Computed values

Compound & Case & Method & Remark & Result \\
\hline
amorphous In-Ga-Zn-O (In:Ga:Zn = 4:1:1) & O atom (neighbours In at 2.23 Å (which has 6 O), In at 2.23 Å (6 O), In at 2.23 Å (6 O)), defect-free, quenched sample 7 & LAK ΔSCF on r2SCAN geometries & not checked against measurements; a learned potential made the glass & O 1s core-level binding energy shift relative to the O average in the defect-free film -0.82 eV \\
amorphous HfO2 with 6.7 OH per nm² & O atom (in C4H10O3P; bonded to P; accepting 2 H bonds from O) of reacted BuPO3H2 (split into C4H10O3P (on Hf) and H (on O)), coverage 0.42 per nm² & HSE06 ΔSCF on r2SCAN+rVV10 geometries & not checked against measurements; one small patch, and a learned potential made the glass; other products may be lower & core-level O 1s binding-energy shift (relative to O bonded to P in gaseous BuPO3H2) -1.29 eV \\